First-principles data

Within CCSD(T)//ωB97X-D3(BJ), the gas-phase protonolysis CrO₂Cl₂ + CH₃CH(CH₃)OH → CrO₂(CH₃CH(CH₃)O)Cl + HCl (remark: the same calculation in ωB97M-V missed its lab check on transition metals' reaction enthalpies) is found to have an enthalpy change of the reaction at 298 K of -19.3 kJ mol⁻¹.
Within B3LYP-D4/C-PCM, the aqueous cleavage of the Si-O bond of Si-OH at a bridgehead of the cage Si(OSiH2O)3SiH (a cluster model of SiO2) by OH⁻ (1 M etchant, 3 more waters treated explicitly, associative channel) (remark: this method missed its lab check) is found to have a Gibbs free energy rise ΔG (25 °C, between the two barrier-defining points of ωB97M-V) of 76.1 kJ mol⁻¹.
An O atom (in HO2; bonded to O, and to Zn of the surface; accepting an H bond from O) of reacted H2O2 (split into HO2 (on Zn) and H (on O)) on hydroxylated (0001) surface of wurtzite ZnO with 5.6 bridging OH groups per nm² (at a coverage of 0.92/nm²) was studied in PBEsol ΔSCF on r2SCAN+rVV10 geometries (remark: the slab has an unscreened polarization field; the slab's own field lowers the top's lines by roughly 0.2 eV against the substrate's; other products may be lower; less sure, as electrons probably drifted into a level that the hole pulls down), where its E_B(O 1s) (adsorbate-free surface E_vac = 0, calibrated to one experimental line) equals 534.83 eV and its oxygen 1s core-electron binding energy shift (ΔCEBE) from the same level in the substrate equals 1.31 eV.
Within PBEsol, the band of the wag of NH2 bonded to Hf and Si (mixed with the twist of NH2 bonded to Hf and Si; the highest in wavenumber of 4 such; one mode per cell) at the reacting site after the step N-H* + HfI4 → N-HfI3* + HI on β-Si₃N₄(0001) covered with NH₂ (6.0 nm⁻²) and NH (6.0 nm⁻²) (lateral cell size 1.5 nm²) (remark: not checked against measurements; the product may have lower forms) is found to have an IR intensity per cell with the field normal to the surface of 43 km/mol.